First-principles data

[optB88-vdW//rev-vdW-DF2] H atom transfer from adsorbed SiH3Cl to the Si-terminated NbSi2(10-12) surface, leaving SiH2Cl* (remark: not checked against measurements): energy of reaction with all species adsorbed separately = -0.39 eV
[B3LYP-D4/C-PCM] breaking of the Si-O bond in a cluster model of SiO2, Si(OH)3-OSi(OH)F2, on reaction with HF in the aqueous phase, associative pathway, 3 additional explicit waters, etchant concentration 1 mol/L (remark: this method missed its lab check): free energy rise between the two structures that determine the ωB97M-V barrier (25 °C) = 36.4 kJ mol⁻¹
[HSE06] rutile SnO2 [P42/mnm], C at an interstitial site, Δμi = 0 for all elements, relative to the elemental phases (remark: a lower state may be missing; not checked against measurements): midgap formation energy = 0.71 eV, defect charge state q (EF at midgap) = 4 e, defect formation energy at the valence band maximum (q = +4) = -5.01 eV
[HSE06] H_i in a-In-Ga-Zn-O (In:Ga:Zn = 3:1:1), per-site values, averaged (remark: a learned potential made the glass; not checked against measurements; the RPA puts such levels lower in energy; some of its traps are shallow in r2SCAN, and may ionise in a larger cell): E_CBM - E(1+/1−) = -0.94 eV, E_CBM − ε(+1/-1), with any energy-lowering hop made in each charge state = -0.94 eV
[PBEsol] cubic Ni [Fm-3m], under (111)[11-2] shear, all other stress components relaxed (remark: this method missed its lab check): ideal shear strength τ_max (first peak of true stress vs. strain) = 6.12 GPa, τ_ideal/G = 0.073
[HSE06-D3(BJ)//r2SCAN+rVV10] NiCl2(10-14), ligand transfer Cl* + HI → I* + HCl, which hands I to a top Ni atom (originally bonded to 5 Cl), 1.44 nm² cell (remark: not checked against measurements): E_ads of the reactant prior to reaction (more negative = stronger binding) = -0.44 eV, ΔE (separated reactants → separated products) = -0.21 eV, energy of the adsorbed product state with respect to the separated reactants = -0.47 eV, product desorption energy = 0.27 eV
[r2SCAN] W replacing Si at the Σ11 (113)[1-10] STGB in fluorite-structure CoSi2, 0.94 nm² per solute atom (remark: not checked against measurements; the host has moments that may be an artifact; the fracture surfaces are metastable): effect of solute on work of separation, per solute atom, Rice-Wang (positive = cohesion-enhancing, negative = embrittling), without solute rearrangement to other surface sites = 0.67 eV, change in work of separation per unit area (solute left in its as-cleaved position) = 0.11 J/m2, FS segregation energy of the solute from a substitutional site in bulk CoSi2, solute remaining at the site exposed by cleavage (negative = bound) = 0.41 eV
[a mean-field microkinetic model on rev-vdW-DF2 (worse than guessing on published processes)] thermal Rh ALD on a Rh(111) substrate (precursor: Rh(EtCp)(CO)2, first co-reactant: NH3, second co-reactant: H2), doses: 10 Pa for 2 s then 100 Pa for 10 s then 100 Pa for 10 s, with 5 s purges (remark: this model missed its lab check; the model has no sink for the precursor's carbon, so any that stays limits growth; by-products leave only because the model's crowding weakens their binding; self-limited growth): net number of Rh atoms deposited per unit area per cycle at 400 °C = 5.1 atoms/nm²